[DFT-r2SCAN] CuS2SeY4 [P2/m, no. 10], Cl_{Se} defect, 1 in every 4 substituted: cell parameter a = 6.960 angstrom, unit-cell edge length b = 3.889 angstrom, c = 6.951 angstrom, ⟨d⟩ from the doped site to its 6 NNs = 2.897 angstrom, per-atom volume change ΔV/V0 = -0.499 %
[PET-OMAD-S (machine-learned potential)] Sc3MoN4 [P2/c]: min. optical phonon freq. at Γ (imag. as negative) = 140.2 cm^-1